First-principles data

We ran DFT (r2SCAN) on Sr2Zn2TiN4 (P-3m1) and found that its density is 5.49 g/cm3, its ΔE vs. competing phases is 272 meV atom⁻¹ and its cohesive energy is 4.06 eV per atom.